Computed values

formula & space group & case & functional & a$_{iso}$(¹¹B) [MHz] & axial part b of the boron-11 hyperfine tensor (where A∥ = a + 2b) [MHz] & ¹¹B quadrupolar coupling constant C$_{Q}$ [MHz] & spin density integrated over the atom's Voronoi cell [electrons] \\
\hline
BN & F-43m & O on N's site next to a vacancy of B, charge 0, spin 1, about C3v symmetry, nucleus: B with 4 N at 1.52 to 1.58 Å, 1.52 Å from the atom with the most spin, mean of 6 alike & DD-PBE0 on HSE06 geometries & -7.05 & 1.42 & -0.43 & -0.002 \\